First-principles data

| compound | space group | system | method | remark | result |
|---|---|---|---|---|---|
| ZrN | Fm-3m | randomly placed Al atoms on Zr sites, 12.0 per 100 lattice sites, or 24% of the Zr sites | DFT (PBEsol) | - | D_calc 6.70 g/cc; (V − V_perfect)/V_perfect at equal number of lattice sites (uncertainty ≥ 0.5 pp) -5.8 % |
| polar orthorhombic (Pca21) Hf0.75Zr0.25O2 with Ga on 6.25% of the cation sites and compensating vacancies on 1.56% of the O sites | - | stress-free, one quasi-random Hf23Zr7Ga2O63 cell | DFT (PBEsol) | not checked against measurements | direction-averaged optical permittivity 5.16 |
| Mo | #229 | Mn impurity on the (110) surface, non-reconstructed (5 4 -1) slab, steps ∥ [1-11], 11.5 Å terraces, 8.1 Å of step per Mn atom | RPBE on rescaled PBEsol geometries | not checked against measurements; a single point with large forces left, so relaxing it would change the energy | step-edge binding energy E_b (most favourable terrace site to most favourable step site, positive for attraction to the step) 0.16 eV; change in step formation energy per unit length when Mn moves from a terrace site to a step site -20 meV/Å; dilute-limit Boltzmann estimate of log10(best step site occupancy/best terrace site occupancy) at 25 °C 2.7; dilute-limit Boltzmann estimate of log10(best step site occupancy/best terrace site occupancy) at 200 °C 1.7; dilute-limit Boltzmann estimate of log10(best step site occupancy/best terrace site occupancy) at 400 °C 1.2 |
| free-standing ZrO2 slab (parent phase: tetragonal P42/nmc, orientation: (110), cation layers: 2) | - | 2 adsorbed H2O per face per 26 Å² surface unit cell, indices based on a 3.6 × 3.6 × 5.2 Å unit cell | one-shot HSE06 on r²SCAN+rVV10 orbitals and geometries | this method missed its lab check; sensitive to the arrangement of H; the k-mesh can miss a band edge | mean bulk-based ionization potential (IP) of the top and bottom surfaces 6.76 eV |
| cleavage of hydrogen from surface-bound AlH2F, with AlHF and H both staying adsorbed, on Al3Ta(110) terminated by aluminum | - | - | harmonic transition-state theory on rev-vdW-DF2 | this method missed its lab check on barriers | log10 k_f(200 °C) in s⁻¹ 6.6; log10 k_f(300 °C) in s⁻¹ 7.9; log10 k_f(400 °C) in s⁻¹ 8.8; base-10 logarithm of the reactive sticking coefficient at 300 °C 0.0 |
| a-HfO2 with a surface OH coverage of 6.7 per nm² | - | dimethylbis(methylcyclopentadienyl)hafnium adsorbed on a full inhibitor layer of (dimethylamino)trimethylsilane (bound by SiMe3(NMe2) + H* → SiC3H9* + C2H7N; 2.5 per nm²), A = 1.19 nm² per cell | rev-vdW-DF2//r²SCAN+rVV10 | not checked against measurements; one patch of a glass that a learned potential made | energy of molecular adsorption, with negative values meaning bound -0.66 eV |
| amorphous multicomponent oxide with In, Ga and Zn cations in a mole ratio of 5:1:6 | - | O atom (bonded to 1 Ga and 2 Zn; 2.43 Å from the defect) at an O vacancy holding one H (charge -1; as H on metal; the missing O was bonded to 1 In, 1 Ga and 2 Zn; nearest metals Zn at 1.9 Å, Ga at 1.9 Å, In at 2.2 Å, Zn at 2.3 Å and Zn at 3.4 Å) | LAK on r²SCAN geometries | such values missed their lab check; a learned potential made the glass; it may ionize in a larger cell; metals trap two of the electrons, and in HSE06 such forms are almost never as stable as charge +1 | ¹⁷O C_Q 3.65 MHz |
| reaction Ti(N(CH3)2)3* → Ti(N(CH3)2)2* + N(CH3)2* on N/Ti-terminated TiN(100) | - | - | harmonic transition-state theory on RPBE//rev-vdW-DF2 | - | log10 k_f(200 °C) in s⁻¹ -1.7; log10 k_f(300 °C) in s⁻¹ 1.0; log10 k_f(400 °C) in s⁻¹ 2.9; log10 of the reverse rate constant in s⁻¹ at 300 °C, per site at unit coverages 5.5 |
| amorphous multicomponent oxide with In, Ga and Zn cations in a mole ratio of 1:1:2 | - | O atom (bonded to 2 In and 1 Zn; 3.58 Å from the defect) at an O vacancy holding one H (charge +1; as H on metal; the missing O was bonded to 1 Ga and 2 Zn; nearest metals Zn at 1.7 Å, Zn at 1.8 Å, Ga at 2.6 Å, Zn at 3.1 Å and Ga at 3.2 Å) | r2SCAN meta-GGA | not checked against measurements; a learned potential made the glass; without the cell's charged background, about 0.2 eV higher per unit of positive charge; with the core hole its sign may differ | O 1s XPS binding energy shift (initial-state approximation) referenced to the mean of all O sites in the defect-free film -0.49 eV; ΔE_B(O 1s, initial state) with respect to the same site in the defect-free cell -0.02 eV |
| a-SiO2 with a surface OH coverage of 4.1 per nm² | - | reaction Ru(tmm)(CO)3 → Ru(tmm)(CO)2* + CO (Ru(tmm)(CO)3 = tricarbonyl(trimethylenemethane)ruthenium) at a full inhibitor layer of trimethoxy(phenyl)silane (bound by SiPh(OMe)3 + H* → SiC8H11O2* + CH4O; 2.1 per nm²), in-plane cell area 1.45 nm², pressure of the gas 10 Pa | transition-state theory on ωB97M-V//r²SCAN+rVV10 | not checked against measurements; one patch of a glass that a learned potential made; the slab has a lower form; with estimated vibrations | lg(r_net / s⁻¹) per site, competing pathways excluded, T = 150 °C -19.3; lg(r_net / s⁻¹) per site, competing pathways excluded, T = 250 °C -15.9; lg(r_net / s⁻¹) per site, competing pathways excluded, T = 350 °C -13.6 |
| the gas-phase reaction Si(OCH3)3(CH2CH2CH3) + SiH3OH → Si(OCH3)2(OSiH3)(CH2CH2CH3) + CH3OH | - | second reactant: a molecular model of a lone silanol, in its smallest model; surface modeled: silica | ωB97X-D3(BJ) | - | length of the reacting Si–O bond in the first reactant 1.64 Å; MBO of the reacting Si–O bond in reactant 1 1.21; Si partial charge in the first reactant (Hirshfeld scheme) 0.51 e; H–O bond length (reacting bond, second reactant) 0.96 Å; second-reactant Mayer bond order for the H–O bond that undergoes reaction 0.94 |
| amorphous In-Ga mixed oxide with a molar In-to-Ga ratio of 1:5 | - | O atom (bonded to 2 In and 2 Ga; 3.25 Å from the defect) at an O vacancy holding two H (charge 0; as two H on metals; the missing O was bonded to 1 In and 3 Ga; nearest metals Ga at 2.1 Å, Ga at 2.1 Å, In at 2.3 Å, Ga at 2.8 Å and In at 3.5 Å) | LAK on r²SCAN geometries | such values missed their lab check; a learned potential made the glass | ¹⁷O C_Q 3.06 MHz |
| gas-phase reaction BiCl2(NiPr2) → BiCl2 + NiPr2 | - | - | CCSD(T)//PBE0-D3(BJ) | not checked against measurements | DH_298 (bond dissociation enthalpy) 191.3 kJ/mol |
| bare W(110) surface | - | reaction Hf(NMe2)4 → C8H23HfN4* + H* (by C-H scission; Hf(NMe2)4 = tetrakis(dimethylamido)hafnium) at a full inhibitor layer of benzaldehyde (bound by benzaldehyde → C7H5O* + ½ H2; 2.0 per nm²), less one molecule per cell,, in-plane cell area 1.48 nm², pressure of the gas 10 Pa | transition-state theory on r²SCAN+rVV10 | not checked against measurements; with estimated vibrations | lg(r_net / s⁻¹) per site, competing pathways excluded, T = 150 °C 4.0; lg(r_net / s⁻¹) per site, competing pathways excluded, T = 250 °C 4.1; lg(r_net / s⁻¹) per site, competing pathways excluded, T = 350 °C 4.0 |
| metathesis reaction TiI4 + SiH2Cl2 → TiHI3 + SiHCl2I in the gas phase | - | - | ωB97M-V//ωB97X-D3(BJ) | not checked against measurements | ΔH‡(298 K) relative to separated reactants on the singlet surface 111.9 kJ/mol |
| monoclinic HfO2(010) between Mo(110) electrodes | - | Mo atom (bonded to 10 Mo at 2.59 to 3.26 Å and 2 Hf at 2.96 to 3.55 Å; in the electrode's outer plane) in a stack | r²SCAN ΔSCF | atoms' shifts narrowly missed their lab check; one small model of the interface | Mo 3d5/2 core-electron binding energy (CEBE) from the Fermi level, with one-line calibration to experiment 227.78 eV; Mo 3d core-level shift relative to the mean binding energy inside the electrode -0.36 eV |
| γ-InSe | - | fluorine substitutional on selenium (F_Se), Wyckoff 3a site, 3-fold coordinated by In, mean neighbour distance 2.65 Å | DD-RSH-CAM | a further charge may be stable; this method missed its lab check | highest stable charge state 1 e; lowest stable net charge -1 e |
| the reaction CH3CH2OH* → CH2CH2OH* + H* on Ru(0001) precovered with 1.3 PhEt per nm² | - | 1.59 nm² cell, PhEt: ethylbenzene | rev-vdW-DF2 | - | stretched C-H bond length in the TS geometry (bond breaking) 1.50 Å; imaginary frequency of the transition state (magnitude, rigid slab) 955 cm-1; transition-state net Bader charge of the adsorbate -0.19 e; ΔE_ZPE‡ for the forward reaction -0.16 eV |
| near-interface oxygen vacancy in a-HfO2/a-InGaZn4O7 | - | 6.7 Å into the amorphous InGaZn4O7 from interface 1, total charge +2, reaction: H in the O vacancy + H on a nearby anion → the vacancy + H2 | r2SCAN meta-GGA | one path at one site in one model; an end point may not be fully relaxed; may include a change elsewhere in the stack; the reactants have a lower arrangement; not checked against measurements | forward activation energy 0.41 eV; reaction energy 0.04 eV |
| gas-phase dissociative electron attachment e⁻ + Si(O)MeF → SiMeF + O⁻ | - | - | CCSD(T)//ωB97X-D3(BJ) | not checked against measurements | thermodynamic threshold (T = 0 K) 4.80 eV |
| the gas-phase dissociation In(NH2)3 → In(NH2)2 + NH2 | - | - | CCSD(T)//ωB97X-D3(BJ) | not checked against measurements | BDE(0 K) 3.09 eV |
| wurtzite GaN | - | magnesium substitutional on gallium (Mg_Ga), q = -1, defect density 1×10²⁰ cm⁻³, RTA at 300 K, without phonon-carrier scattering | r²SCAN + T-matrix and Boltzmann transport | this method missed its lab check on dopants that give free carriers; the defect's scattering is probably a little low | phonon frequency at 50% cumulative lattice thermal conductivity 2.5 THz; Λ_ph at 50% cumulative κ_ph 630 nm |
| the gas-phase abstraction SiBr4 + SiH3 → SiBr3 + SiH3Br | - | - | CCSD(T)//ωB97X-D3(BJ) | - | H(products) − H(reactants) at 298 K -13.3 kJ/mol |
| hydroxylated hexagonal La2O3(0001) (rearranged, surface OH) with 5.0 HF/nm² adsorbed | - | removal of one surface atom as LaF3(g), surface area of 1.20 nm² per cell | HSE06//r²SCAN+rVV10 | not checked against measurements; a rebuilt layer, which a real surface needn't reach; an upper bound | ΔE_removal at the most favorable site found, with any ligands drawn from the surface 3.90 eV |
| gas-phase reaction Hf(MeCp)2(CH3)2 + cyclo[OSiH2OSiH2OSiH2] → Hf(OSiH2OSiH2OSiH2CH3)(MeCp)2(CH3) | - | second reactant: a molecular model of a siloxane ring of three Si; surface modeled: silica | transition-state theory with Eckart tunneling on PBE0-D3(BJ)//ωB97X-D3(BJ) | not checked against measurements | log10 of the bimolecular rate constant in cm³/(molecule·s) at 100 °C (high-pressure limit) -27.6; log10 of the bimolecular rate constant in cm³/(molecule·s) at 200 °C (high-pressure limit) -25.4; log10 of the bimolecular rate constant in cm³/(molecule·s) at 300 °C (high-pressure limit) -24.0; log10 of the bimolecular rate constant in cm³/(molecule·s) at 400 °C (high-pressure limit) -23.0 |
| gaseous SiH2Br | - | name: bromosilyl radical | ωB97M-V without VV10//ωB97X-D3(BJ) | - | magnitude of the dipole moment 1.11 D |
| Ar–Re pair (neutral atoms, isolated) | - | lowest electronic state found, classical scattering, repulsive part of the potential, vs. center-of-mass energy | scalar-relativistic ωB97M-V | not checked against measurements | σ_MT(E = 100 eV) 4.27 Å²; σ_MT(E = 300 eV) 2.63 Å²; σ_MT(E = 1000 eV) 1.42 Å²; σ_MT(E = 3000 eV) 0.733 Å² |
| Zn(Me-amd) adsorbed on Ir(111) | - | Me-amd: N,N'-dimethylacetamidinate | r²SCAN+rVV10//rev-vdW-DF2 | the same calculation in rev-vdW-DF2 missed its lab check; some starts fell apart, so it may be short-lived | ΔE_f [Zn(s), CH4(g), NH3(g), H2(g) reference] 2.67 eV |
| an isolated pair of neutral In and Cs atoms | - | lowest electronic state found, relative to the separate atoms | scalar-relativistic PBE0 | not checked against measurements | E_int at R = 0.8 Å 760.2 eV; E_int at R = 0.9 Å 483.4 eV; E_int at R = 1 Å 308.3 eV; E_int at R = 1.1 Å 200.4 eV; E_int at R = 1.2 Å 133.6 eV; E_int at R = 1.3 Å 91.35 eV |
| Rh | #225 | bound vacancy–carbon pair, carbon with 5 Rh in its first coordination shell | r2SCAN meta-GGA | - | minimum C-Rh distance 1.97 Å; distance from C to the nearest ideal Rh lattice site (vacant) 1.85 Å |
| gas-phase dissociative electron attachment e⁻ + InMe(OMe) → InMe + OCH3⁻ | - | - | PBE0-D3(BJ)//ωB97X-D3(BJ) | not checked against measurements | thermodynamic threshold (T = 0 K) 0.39 eV |
| bare rutile TiO2(110) | - | ordered monolayer of the phosphonic acid C12H27O3P (R-PO(OH)2 → RPO3H* + H*, R = dodecyl, H* on a surface anion), surface density 5.23 molecules per nm², 2 in each cell | BEEF-vdW on rev-vdW-DF2 geometries | this kind of calculation missed its lab check; sensitive to the slab's thickness; such changes were mostly too negative; not every molecule is bonded to the surface; protons moved, so the layer isn't quite the equation's product | work function shift ΔΦ on coating (vacuum-level step, excluding band bending) -1.53 eV |